Task: estimate the r2SCAN result for CuIn2 in Fddd.
Answer: real dielectric function ε1(633 nm) -34 and absorptive part ε2 of the complex permittivity for 633 nm light 28

Q: What does r2SCAN give for RuPt2Sn4 in R-3m?
A: The real dielectric function ε1(633 nm) is 1.6 and the absorptive part ε2 of the complex permittivity for 633 nm light is 16.

Q: What does r2SCAN give for Sr2Pt3Si5 in Ibam?
A: The real dielectric function ε1(633 nm) is -1.6 and the absorptive part ε2 of the complex permittivity for 633 nm light is 14.

Task: estimate the r2SCAN result for ZrMnCo2Ir2Al2 in P-4m2.
Answer: real dielectric function ε1(633 nm) 16 and absorptive part ε2 of the complex permittivity for 633 nm light 20

Task: estimate the r2SCAN result for MoCoP2 in P63/mmc.
Answer: real dielectric function ε1(633 nm) 5.1 and absorptive part ε2 of the complex permittivity for 633 nm light 20

Q: What does r2SCAN give for Sr5Ga9 in R-3m?
A: The real dielectric function ε1(633 nm) is -2.3 and the absorptive part ε2 of the complex permittivity for 633 nm light is 24.

Q: What does r2SCAN give for ScPd8In2 in C2/m?
A: The real dielectric function ε1(633 nm) is -4.3 and the absorptive part ε2 of the complex permittivity for 633 nm light is 19.

Task: estimate the r2SCAN result for LaNi2Ga2 in I4/mmm.
Answer: real dielectric function ε1(633 nm) -8.4 and absorptive part ε2 of the complex permittivity for 633 nm light 17

Task: estimate the r2SCAN+rVV10 result for Ca4SbAs2 in I-42d.
Answer: real dielectric function ε1(633 nm) 6.1 and absorptive part ε2 of the complex permittivity for 633 nm light 0.37

Q: What does r2SCAN give for Zr3Pd4Ge4 in Immm?
A: The real dielectric function ε1(633 nm) is 6.3 and the absorptive part ε2 of the complex permittivity for 633 nm light is 19.

Q: What does r2SCAN give for Mg5IrAu in P4/mmm?
A: The real dielectric function ε1(633 nm) is -12 and the absorptive part ε2 of the complex permittivity for 633 nm light is 14.

Q: What does r2SCAN give for Sr2Pt6Ge3 in P-62m?
A: The real dielectric function ε1(633 nm) is 2.5 and the absorptive part ε2 of the complex permittivity for 633 nm light is 18.

Task: estimate the r2SCAN result for Ag3In8Ga in Pm-3m.
Answer: real dielectric function ε1(633 nm) -31 and absorptive part ε2 of the complex permittivity for 633 nm light 20

Task: estimate the r2SCAN result for TaNb6Rh2 in C2/m.
Answer: real dielectric function ε1(633 nm) -16 and absorptive part ε2 of the complex permittivity for 633 nm light 32

Q: What does r2SCAN give for BaFeGa3 in Pm-3m?
A: The real dielectric function ε1(633 nm) is 5.5 and the absorptive part ε2 of the complex permittivity for 633 nm light is 29.

Task: estimate the r2SCAN result for Zr2Pd3Pt4 in C2/m.
Answer: real dielectric function ε1(633 nm) 2.9 and absorptive part ε2 of the complex permittivity for 633 nm light 27